When Bi3CuS5 (No. 12) is calculated with DFT (r2SCAN), the average net Bader charge per Bi atom is 1.33 e, the average net Bader charge per Cu atom is 0.57 e and the average net Bader charge per S atom is -0.91 e.
We ran hybrid DFT (HSE06) on Ca2MoO6Y (No. 12) and found that its calculated band gap is 1.67 eV.
When C12H12CoN10O2 (No. 41) is calculated with r²SCAN+rVV10, the calculated band gap is 1.59 eV.
When SnZr3 (No. 63) is calculated with DFT (r2SCAN), the bulk elastic modulus is 104 GPa.
When AlCaCu2Zn (No. 44) is calculated with DFT (r2SCAN), the average volume per atom is 17.4 Å3/atom.
We ran r²SCAN+rVV10 on RbCaLaBr6 (P-31c) and found that its zz component of the Br electric-field-gradient tensor in its principal axis system is -5.76 ×10²¹ V/m², its EFG asymmetry parameter η at the Br site is 0.27, its modulus of the bromine nuclear quadrupole coupling e²Qq/h is 43.0 MHz and its highest pure quadrupole resonance frequency of bromine is 21.8 MHz.
We ran r²SCAN+U on EuFrO8W2 (No. 15) and found that its conduction-band effective mass 13° off the bc-plane normal is 7.0 mₑ, its conduction-band effective mass along b is 14 mₑ and its me* (13° from [001]) is 24 mₑ.
We ran r²SCAN+U on MoSiP3O11 (R-3c) and found that its Bader volume averaged over Mo sites is 12.7 Å^3, its Bader volume averaged over Si sites is 2.7 Å^3, its Bader volume averaged over P sites is 2.8 Å^3 and its Bader volume averaged over O sites is 16.4 Å^3.